Calculated properties

- GdNiAl (P-62m, #189): r2SCAN meta-GGA mean atoms-in-molecules (AIM) charge on Gd 1.34 e, mean atoms-in-molecules (AIM) charge on Ni -1.90 e, mean atoms-in-molecules (AIM) charge on Al 0.55 e
- Nb<sub>4</sub>SiB (P4/mcc, #124): r2SCAN meta-GGA interband part of Im ε(ω) at a photon energy of 3 eV 20, interband part of Im ε(ω) at a photon energy of 5 eV 12
- Cu<sub>3</sub>Se<sub>2</sub>Cl<sub>2</sub> (P2/m, #10): r2SCAN meta-GGA product of resistivity and electron mean free path along the least favourable axis 72.6 ×10⁻¹⁶ Ω m², transport spin polarisation -24 %
- K<sub>2</sub>Au<sub>2</sub>ThTe<sub>4</sub> (C2/m, #12): r²SCAN+rVV10 hole effective mass along the b axis 0.17 m0, hole mass 4° off the a-axis 1.2 m0, m<sub>h</sub>* (4° from c*) 14 m0
- AgBiSe<sub>2</sub> (P-3m1, #164): r²SCAN+rVV10 m<sub>n</sub>* parallel to the (001) plane 0.14 m0, electron effective mass along c 0.82 m0
- MoF<sub>4</sub> (P4<sub>2</sub>/mnm, #136): HSE06 hybrid DFT size of the largest magnetic moment inside any molybdenum atomic sphere 0.97 μ_B
- Li4UF8 (Pnma): r²SCAN+U shifted to the HSE06 gap static refractive index n(0) 1.50, electronic contribution to the dielectric constant 2.25, n at 589 nm 1.51, long-wavelength refractive-index anisotropy 0.015, birefringence at 589 nm 0.015, V-number 75
- ScPtBi (F-43m): r2SCAN meta-GGA formation energy -1.06 eV/atom